[transition-state theory on rev-vdW-DF2//r²SCAN+rVV10] α-cristobalite SiO2(101) with 4.9 single silanols per nm², reaction O-SiH3* + HCOOH → O-SiH2(O2CH)* + H2 (co-reactant's ligand exchange; following O-H* + SiH3(NiPr2) → O-SiH3* + HNiPr2; the grafted Si is bonded to one O of the surface), 1.63 nm² cell (remark: r2SCAN+rVV10 missed its lab check on barriers): log10 of the gas-surface reaction rate per available site (s⁻¹) at a reactant partial pressure of 1 Torr and 100 °C = -6.6, log10 of the gas-surface reaction rate per available site (s⁻¹) at a reactant partial pressure of 1 Torr and 200 °C = -5.2, log10 of the gas-surface reaction rate per available site (s⁻¹) at a reactant partial pressure of 1 Torr and 300 °C = -4.3, log10 of the gas-surface reaction rate per available site (s⁻¹) at a reactant partial pressure of 1 Torr and 400 °C = -3.6, lg(k/s⁻¹) for passage over the barrier from the adsorbed state at 100 °C = -4.3, lg(k/s⁻¹) for passage over the barrier from the adsorbed state at 200 °C = -1.0
[transition-state theory on HSE06-D3(BJ)//r²SCAN+rVV10 with a ωB97M-V cluster correction] hydrogen-passivated Si(100)-2×1 surface with one hydrogen atom on each dimer atom, etch step (*Si)2SiI2 + HI(g) → (*Si)SiI3 + *SiH (HI breaking the Si-Si back bond; once the site has reacted with 1 HI), computational cell spanning 1.18 nm² in the surface plane (remark: r2SCAN+rVV10 missed its lab check on barriers): log10 of the forward rate per vacant site (s⁻¹) from the gas at a reactant partial pressure of 1 Torr and 25 °C = -17.9, log10 of the forward rate per vacant site (s⁻¹) from the gas at a reactant partial pressure of 1 Torr and 250 °C = -9.0, log10 of the forward rate per vacant site (s⁻¹) from the gas at a reactant partial pressure of 1 Torr and 600 °C = -4.1, log10 of the rate constant in s⁻¹ for passage from the adsorbed state through the TS at 25 °C = -11.6, log10 of the rate constant in s⁻¹ for passage from the adsorbed state through the TS at 250 °C = -1.4